DFT results

At the r2SCAN+rVV10 level, one Kr atom in hydrogenated amorphous silicon carbonitride (a-SiCN:H, 39 at.% H, Si<sub>36</sub>N<sub>22</sub>C<sub>28</sub>H<sub>54</sub> cell) (at the migration bottleneck of one glass model, centred 1.09 Å from the nearest atom before gas insertion, tightest contact 2.51 Å from guest Kr to host H) (remark: not checked against measurements; the glass is a bond-switching model) shows an E<sub>TS</sub> − E<sub>gas</sub> for permeation (TS: highest point of the easiest path through the glass, gas: free-gas reference state) of 0.93 eV, a diffusion barrier (highest point on the lowest-barrier path through the glass, relative to the lowest-energy site) of 1.06 eV and a ZPE correction to the activation energy of permeation of 0.02 eV.

According to r2SCAN on r2SCAN+rVV10 geometries, one NO molecule in compacted SiO<sub>2</sub> glass (single-cell bottleneck in a ring containing 7 silicon and 7 oxygen atoms, center-to-nearest-atom distance 1.9 Å in the pristine glass, closest approach 2.23 Å between N and O) (remark: not checked against measurements; the glass is a bond-switching model; the search can miss sites where the gas takes an electron or reacts; a lower path may be missing) has an E<sub>TS</sub> − E<sub>gas</sub> for permeation (TS: highest point of the easiest path through the glass, gas: free-gas reference state) of 2.28 eV and a diffusion barrier (highest point on the lowest-barrier path through the glass, relative to the lowest-energy site) of 1.96 eV.

According to r2SCAN+rVV10, one CH4 molecule in amorphous organosilicate dielectric (SiCOH) with a CH<sub>2</sub> bridge fraction of 0.25 (model composition Si<sub>32</sub>C<sub>16</sub>O<sub>48</sub>H<sub>32</sub>) (remark: not checked against measurements; the glass is a bond-switching model; in some cells one of the path's saddles is unconfirmed, so the barrier may be too low) has a median E<sub>a</sub> for permeation (highest transition state on the easiest route through the glass vs. the free gas, n = 5 cells) of 0.81 eV, an activation energy for permeation with ZPE correction (peak of the most favourable route through the glass, measured from the free gas, median across 5 cells) of 0.92 eV, a diffusion energy barrier ΔE<sub>diff</sub> (top of the easiest pathway through the glass, with the lowest-energy site as zero), median value for 5 cells of 1.11 eV and a diffusion barrier including zero-point energy, from the lowest-energy site to the top of the easiest path through the glass (median over 5 cells) of 1.17 eV.

According to r2SCAN+rVV10, one HF molecule in Si<sub>4</sub>O<sub>5</sub>N<sub>2</sub> glass (remark: not checked against measurements; a learned potential made the glass; for the intact gas, which may also react with the glass; in some cells the gas reacts beyond the saddle, or one of the path's saddles is unconfirmed, so the barrier may be too low, or the top is approximate, as no saddle converged) has a median E<sub>a</sub> for permeation (highest transition state on the easiest route through the glass vs. the free gas, n = 5 cells) of 0.45 eV, an activation energy for permeation with ZPE correction (peak of the most favourable route through the glass, measured from the free gas, median across 5 cells) of 0.54 eV, a diffusion energy barrier ΔE<sub>diff</sub> (top of the easiest pathway through the glass, with the lowest-energy site as zero), median value for 5 cells of 1.04 eV and a diffusion barrier including zero-point energy, from the lowest-energy site to the top of the easiest path through the glass (median over 5 cells) of 1.06 eV.

According to PBE0-D3(BJ) on r2SCAN+rVV10 geometries, one H2O molecule in fluorosilicate glass (SiOF) with 7% F (modelled as Si36F8O68) (at one cell's bottleneck, in a ring of 8 Si and 8 O atoms, centred 1.72 Å from the nearest atom of the undisturbed glass, closest contact H to F 1.91 Å) (remark: not checked against measurements; the glass is a bond-switching model) has an E<sub>TS</sub> − E<sub>gas</sub> for permeation (TS: highest point of the easiest path through the glass, gas: free-gas reference state) of 0.26 eV and a diffusion barrier (highest point on the lowest-barrier path through the glass, relative to the lowest-energy site) of 0.70 eV.

At the rev-vdW-DF2 on r2SCAN+rVV10 geometries level, one Kr atom in amorphous organosilicate dielectric (SiCOH) averaging 0.67 methyl groups per silicon atom (simulated as Si<sub>27</sub>C<sub>18</sub>O<sub>45</sub>H<sub>54</sub>) (at the migration bottleneck of one glass model, centred 1.54 Å from the nearest atom before gas insertion, tightest contact 2.74 Å from guest Kr to host H) (remark: not checked against measurements; the glass is a bond-switching model) shows an E<sub>TS</sub> − E<sub>gas</sub> for permeation (TS: highest point of the easiest path through the glass, gas: free-gas reference state) of 0.72 eV and a diffusion barrier (highest point on the lowest-barrier path through the glass, relative to the lowest-energy site) of 0.82 eV.

At the PBE0-D3(BJ) on r2SCAN+rVV10 geometries level, one HF molecule in hydrogenated amorphous silicon nitride (SiN:H) with 20% H (modelled as Si44N62H26) (at one cell's bottleneck, in a ring of 7 Si and 7 N atoms, centred 0.88 Å from the nearest atom of the undisturbed glass, closest contact H to H 1.09 Å) (remark: not checked against measurements; the glass is a bond-switching model; for the intact gas, which may also react with the glass) shows an E<sub>TS</sub> − E<sub>gas</sub> for permeation (TS: highest point of the easiest path through the glass, gas: free-gas reference state) of 2.26 eV and a diffusion barrier (highest point on the lowest-barrier path through the glass, relative to the lowest-energy site) of 3.11 eV.

At the r2SCAN+rVV10 level, one HCl molecule in amorphous SiO<sub>2</sub> with one OH group per six Si atoms (Si<sub>36</sub>O<sub>75</sub>H<sub>6</sub> model) (at the migration bottleneck of one glass model, centred 2.42 Å from the nearest atom before gas insertion, tightest contact 2.29 Å from guest H to host O) (remark: not checked against measurements; the glass is a bond-switching model; a lower path may be missing) shows an E<sub>TS</sub> − E<sub>gas</sub> for permeation (TS: highest point of the easiest path through the glass, gas: free-gas reference state) of 0.30 eV, a diffusion barrier (highest point on the lowest-barrier path through the glass, relative to the lowest-energy site) of 0.85 eV and a ZPE correction to the activation energy of permeation of 0.05 eV.

At the r2SCAN on r2SCAN+rVV10 geometries level, one H2 molecule in hydrogenated amorphous silicon carbonitride (a-SiCN:H, 21 at.% H, Si<sub>46</sub>N<sub>32</sub>C<sub>26</sub>H<sub>28</sub> cell) (bottleneck in one amorphous cell, ringed by 6 Si, 3 C and 3 N atoms, centred 1.46 Å from the closest atom of the unperturbed matrix, shortest contact d(H–H) = 1.81 Å) (remark: not checked against measurements; the glass is a bond-switching model; for the intact gas, which may also react with the glass) shows an E<sub>TS</sub> − E<sub>gas</sub> for permeation (TS: highest point of the easiest path through the glass, gas: free-gas reference state) of 1.65 eV and a diffusion barrier (highest point on the lowest-barrier path through the glass, relative to the lowest-energy site) of 1.64 eV.

According to r2SCAN+rVV10, one HF molecule in phosphosilicate glass (PSG) with P:Si = 1:8 (Si<sub>32</sub>P<sub>4</sub>O<sub>74</sub> model) (at one supercell's bottleneck, ringed by 7 Si, 2 P and 9 O atoms and centred 2.3 Å from the nearest atom of the empty host, with a closest H–O contact of 1.70 Å) (remark: not checked against measurements; the glass is a bond-switching model) has an E<sub>TS</sub> − E<sub>gas</sub> for permeation (TS: highest point of the easiest path through the glass, gas: free-gas reference state) of -0.12 eV, a diffusion barrier (highest point on the lowest-barrier path through the glass, relative to the lowest-energy site) of 0.62 eV and a ZPE correction to the activation energy of permeation of 0.08 eV.

At the rev-vdW-DF2 on r2SCAN+rVV10 geometries level, one He atom in a-SiC:H with 42 at.% H (modeled as Si<sub>40</sub>C<sub>44</sub>H<sub>60</sub>) (at the migration bottleneck of one glass model, centred 1.22 Å from the nearest atom before gas insertion, tightest contact 2.04 Å from guest He to host H) (remark: not checked against measurements; the glass is a bond-switching model) shows an E<sub>TS</sub> − E<sub>gas</sub> for permeation (TS: highest point of the easiest path through the glass, gas: free-gas reference state) of 0.31 eV and a diffusion barrier (highest point on the lowest-barrier path through the glass, relative to the lowest-energy site) of 0.35 eV.

At the PBE0-D3(BJ) on r2SCAN+rVV10 geometries level, one NO molecule in Si<sub>28</sub>B<sub>6</sub>P<sub>4</sub>O<sub>75</sub> glass (a borophosphosilicate with Si, B and P in the atomic proportions 14:3:2) (at one cell's bottleneck, in a ring of 7 Si, 1 B, 3 P and 11 O atoms, centred 2.27 Å from the nearest atom of the undisturbed glass, closest contact O to O 2.57 Å) (remark: not checked against measurements; the glass is a bond-switching model; the search can miss sites where the gas takes an electron or reacts) shows an E<sub>TS</sub> − E<sub>gas</sub> for permeation (TS: highest point of the easiest path through the glass, gas: free-gas reference state) of 0.40 eV and a diffusion barrier (highest point on the lowest-barrier path through the glass, relative to the lowest-energy site) of 0.66 eV.